Computed values

Compound  Space group  Case  Functional  Remark  Electronic density of states near the Fermi level (within about 0.4 eV) [states/eV per atom]
Al2LaMgPt4  #166  neutral Pt self-interstitial (Pt_i), supercell of 32 atoms  PBEsol  -  0.387
AuNi4Ti  #216  -  WC  -  0.787
Al2CaLaSi2  #164  Zr atom occupying a Ca lattice site (Zr_Ca), 1 out of 4  HISS  -  0.259
La4YSe5  I4/mmm  P substituting for Se (next to 6 La), 1 in 25  r2SCAN  -  0.558
NbSi2TaY2  #115  -  HSE06  -  0.652
AsSc2Se  #123  neutral As on the Se site (As_Se), supercell of 32 atoms  HSE06  -  0.287
MoPdSe6Zr  #8  -  rMGGAC  -  0.237
In5Sn  #155  -  r2SCAN  doubtful  0.448